Simulation summary

the gas-phase protolysis MoHCl4 + H2 → MoH2Cl3 + HCl by transition-state theory with Eckart tunneling on ωB97M-V//ωB97X-D3(BJ) (remark: this method missed its lab check on rates; a lower saddle may exist) => log₁₀[k∞(100 °C)/(cm³ molec⁻¹ s⁻¹)] -25.6, log₁₀[k∞(200 °C)/(cm³ molec⁻¹ s⁻¹)] -22.8, log₁₀[k∞(300 °C)/(cm³ molec⁻¹ s⁻¹)] -20.9, log₁₀[k∞(400 °C)/(cm³ molec⁻¹ s⁻¹)] -19.5
silicon, pair made of a Te substitutional and F at an interstitial site, charge 0, spin 1/2, about C3v symmetry, nucleus: Si with 4 Si at 2.35 to 2.36 Å, 5.78 Å from the atom with the most spin, mean of 3 alike by r2SCAN on HSE06 geometries (remark: the cell is far too small for this state; sensitive to the k-mesh) => spin density integrated over the atom's Voronoi cell 0.005 electrons
amorphous In-Ga-Zn oxide (In:Ga:Zn = 1:4:1), O atom (bonded to 2 Ga and 2 Zn at 1.83 to 2.14 Å), defect-free, quenched sample 5 by LAK on r2SCAN geometries (remark: such values missed their lab check; a learned potential made the glass) => ¹⁷O quadrupolar coupling constant C_Q -2.60 MHz
the first intermediate in the aqueous cleavage of the Ge-N bond of GeF3-NH2 (a cluster model of the oxidised surface of a nitride of Ge) by H3PO4, 3 further explicit waters, etchant at 1 mol/L, associative path; at this point: adduct by ωB97M-V/SMD//B3LYP-D4 => Ge-N Wiberg bond order (bond to the leaving group) 0.54, IAO partial charge of the central Ge 1.89 e, IAO atomic charge on the departing N atom -0.75 e, WBI of the newly formed Ge–O bond 0.66
amorphous In3GaZn2O8 with an amorphous Al2O3 overlayer, O atom (bonded to 2 Al at 1.74 to 1.78 Å with an angle of 121°; 2.4 Å from the defect's centre; 0.4 Å into the amorphous In3GaZn2O8 from the interface) at C on O's site with added H (charge +5; 0.7 Å into the amorphous In3GaZn2O8 from the interface) in a stack by PBEsol ΔSCF on HSE06 geometries (remark: atoms' shifts narrowly missed their lab check; one small model of the interface; includes a wider rearrangement of the stack; an unsure alignment; atoms move off their sites) => O 1s BE shift (reference: mean peak position inside the amorphous In3GaZn2O8, defect absent) 0.02 eV, O 1s initial-state shift with respect to the average binding energy in the interior of the amorphous In3GaZn2O8 without the defect -1.00 eV, final-state term in ΔEB(O 1s), taking the interior mean of the defect-free amorphous In3GaZn2O8 as zero 1.02 eV
Mo(110) with no preadsorbed species, band of the antisymmetric Si-C stretch of CH3 bonded to Mo and Si (one mode per cell) at the reacting site before the step F* + SiMe3* → SiMe3F (earlier: SiMe3F dissociates at its bond to F), 1.1 nm² per periodic cell by PBEsol (remark: not checked against measurements) => absolute IR intensity A per cell (E-field perpendicular to the surface) 0.0 km/mol
gas-phase TS for protolytic formation of Zr(OH)2F2 from Zr(OH)F3 and H2O with release of HF, S = 0 pathway by ωB97X-D3(BJ) => Zr-F distance (breaking bond) 2.29 Å, MBO of the breaking Zr–F bond 0.35, H-O distance (breaking bond) 1.30 Å, MBO of the breaking H–O bond 0.34, bond-forming Zr···O distance 2.08 Å, Mayer's bond order for the nascent zirconium-oxygen bond 0.61
wurtzite CaO in which 2 Ca atoms are replaced by Be, in 16 formula units, one quasi-random realization, no residual stress by LDA (remark: not checked against measurements; the wurtzite cell's phonons weren't tested) => energy relative to rock salt 170.5 meV per formula unit
hafnia in No. 29, N at the O position, 4-fold Hf-coordinated O site, mean distance 2.18 Å, total magnetic moment 0 μB for q = +5 and 1 μB for q = +4, metastable configuration for q = +4 by r2SCAN (remark: it has rearranged away from the named sites; one charge is never the lowest (negative U); an unsure charge correction; a lower structure may be missing; such values missed their lab check) => relaxation energy in charge state +4, from the equilibrium geometry of charge state +5 4.07 eV
ordered Hf0.5Zr0.5O2 in No. 7, pair made of W at the Hf position and the Zr vacancy, polar orthorhombic phase, Hf and Zr in alternate (001) planes, charge -3, spin 1/2, about C1 symmetry, nucleus: Zr with 7 O at 2.04 to 2.25 Å, 3.47 Å from the atom with the most spin by HSE06 => spin density integrated over the atom's Voronoi cell 0.003 electrons, PAW-sphere s spin population of the atom 0.002 electrons, atomic d spin population ρd (PAW sphere) 0.002 electrons
acetylacetone (enol) adsorbed on α-quartz SiO2(10-10) with 7.6 vicinal silanols per nm², coverage 0.76 per nm², intact by r2SCAN+rVV10 => smallest H-acceptor separation among surface-donated O-H···O hydrogen bonds 1.61 Å, largest O-H bond length change, adsorbed minus free molecule -0.033 Å, largest C-O bond length change, adsorbed minus free molecule 0.011 Å
Zr(NMe2)4 adsorbed on bare GaN(10-10), molecular adsorbate, areal density 0.55 nm⁻² by r2SCAN+rVV10 (remark: partly dissociated, with a bond stretched by over 18%) => shortest bond from adsorbate Zr to surface N 2.24 Å, shortest bond from adsorbate N to surface Ga 1.98 Å, largest Zr-N bond length change, adsorbed minus free molecule 0.487 Å, largest C-N bond length change, adsorbed minus free molecule 0.040 Å, largest C-H bond length change, adsorbed minus free molecule -0.019 Å
reaction ScCp2Cl* → ScCpCl* + (Cp)* on Al/Sc-terminated Al3Sc(111) precovered with 10.3 Sc per nm², slab cell with a surface area of 2.03 nm² by harmonic transition-state theory on rev-vdW-DF2 (remark: this method missed its lab check on clean surfaces' barriers; the program warned about an electronic state; DFT didn't follow the whole path; may be too fast, as any rise to the separated fragments isn't counted) => log10 of the probability of reaction per surface impingement from the gas at 300 °C 0.0
amorphous Ga-Zn oxide (Ga:Zn = 2:1), Ga atom (bonded to 4 O; 2.99 Å from the defect) at an O vacancy holding one H (charge -1; as H on metal; the missing O was bonded to 2 Ga and 1 Zn; nearest metals Zn at 1.8 Å, Ga at 1.8 Å, Ga at 2.4 Å, Ga at 3.0 Å and Ga at 3.2 Å) by HSE06 on r2SCAN geometries (remark: such values missed their lab check; a learned potential made the glass; it may ionize in a larger cell; metals trap two of the electrons) => gallium-71 quadrupolar coupling C_Q 14.4 MHz
α-Al2O3 in R-3c, interstitial Ag, charge +2, spin 1/2, about Ci symmetry, nucleus: O with 4 Al at 1.85 to 1.98 Å, 4.63 Å from the atom with the most spin, mean of 2 alike by r2SCAN on HSE06 geometries (remark: in a test radical the isotropic part was over 25% off the all-electron value) => Fermi contact hyperfine coupling a_iso of ¹⁷O -2.81 MHz, uniaxial hyperfine constant b of the oxygen-17 nucleus (A∥ = a + 2b) -1.42 MHz
aluminum nitride, pair made of Mg at the Al position and the N vacancy, charge +1, spin 1/2, about Cs symmetry, nucleus: N with 4 Al at 1.84 to 1.92 Å, 1.84 Å from the atom with the most spin, mean of 2 alike by r2SCAN on HSE06 geometries => ¹⁴N nuclear quadrupole coupling constant 0.36 MHz, spin density integrated over the atom's Voronoi cell 0.026 electrons
gas-phase abstraction TaH3Cp2 + NH2 → TaH2Cp2 + NH3 by transition-state theory with Eckart tunneling on ωB97M-V//ωB97X-D3(BJ) (remark: not checked against measurements; overstated, as the saddle lies below the reactants; strong spin-orbit coupling is left out) => decadic logarithm of the fraction of reactive collisions in the infinite-pressure limit at 100 °C -2.4, decadic logarithm of the fraction of reactive collisions in the infinite-pressure limit at 200 °C -2.6, decadic logarithm of the fraction of reactive collisions in the infinite-pressure limit at 300 °C -2.8, decadic logarithm of the fraction of reactive collisions in the infinite-pressure limit at 400 °C -2.8
cubic calcium fluoride, native F interstitial, total magnetic moment 1 μB for q = 0 and 0 μB for q = -1 by DD-r2SCAN (remark: such values missed their lab check) => vertical transition energy for radiative electron capture, initial charge state 0 6.04 eV, E_abs for electron photoemission to the conduction band from q = -1 (vertical) 10.90 eV, vertical luminescence energy for valence-band hole capture, initial defect charge -1 1.87 eV, vertical optical ionization energy, hole to the valence band, initial charge state 0 6.72 eV
conversion of adsorbed CH3OH to adsorbed CH2OH plus adsorbed hydrogen on Ru(10-15) covered beforehand by 1.2 DMBD per nm², 1.69 nm² cell, dmbd: 2,3-dimethylbutadiene by optB88-vdW//rev-vdW-DF2 (remark: the same calculation in rev-vdW-DF2 missed its lab check on clean surfaces' barriers; the clean surface's cell may differ in width) => transition-state destabilization relative to the clean surface, both energies referenced to the gas (positive = less stable) 0.01 eV
gaseous AsF2, name: arsenic difluoride by binary-encounter-Bethe (BEB) theory on G0W0 levels//ωB97X-D3(BJ) (remark: not checked against measurements) => electron-impact TICS at 10 eV 0.0550 Å², electron-impact TICS at 12 eV 0.221 Å², electron-impact TICS at 15 eV 0.496 Å², electron-impact TICS at 20 eV 1.47 Å², electron-impact TICS at 30 eV 3.22 Å², electron-impact TICS at 50 eV 4.90 Å²
ordered Mg0.5Zn0.5Se in No. 115, Ti at the Mg position, ordered phase of the alloy by r2SCAN+rVV10 with HSE06 band edges (remark: this method missed its lab check) => q_max (stable charge states) 2 e, minimum stable charge q_min 0.00 e
Be-Ge codoped zincblende AlN with 4.17% and 4.17% of the cations replaced, respectively, unstressed, disorder represented by a single Al44Be2Ge2N48 quasirandom cell by r2SCAN+rVV10 => ECN(Al) 4.0, mean bond length of aluminum atoms 1.887 Å, ECN(Ge) 4.0, mean bond length of germanium atoms 1.872 Å, ECN(Be) 3.9, mean bond length of beryllium atoms 1.827 Å
a-InGaO (In:Ga = 1:2), In atom (bonded to 5 O; to 6 O without the defect; 2.49 Å from the defect) at an O vacancy (charge +2; the missing O was bonded to 2 In and 1 Ga; nearest metals In at 2.1 Å, Ga at 2.2 Å, In at 2.5 Å, In at 2.9 Å and In at 3.1 Å) by LAK on r2SCAN geometries (remark: such values missed their lab check, which had only other elements; a learned potential made the glass; includes a lasting rearrangement of the glass) => QCC C_Q for In-115 316 MHz
amorphous indium gallium zinc oxide with an atomic ratio of In:Ga:Zn = 3:2:1, In atom (neighbours O at 2.05, 2.10, 2.15, 2.17, 2.18 and 2.47 Å; nearest metal Ga at 3.20 Å; 3.32 Å from the defect) at interstitial H (charge +1; as a hydroxyl; nearest metals Ga at 2.4 Å, In at 2.6 Å, Ga at 2.7 Å, Ga at 2.7 Å and In at 3.2 Å) by LAK ΔSCF on r2SCAN geometries (remark: not checked against measurements; a learned potential made the glass; without the cell's charged background, about 0.2 eV higher per unit of positive charge) => In 3d core-level binding energy shift relative to the In average in the defect-free film -0.27 eV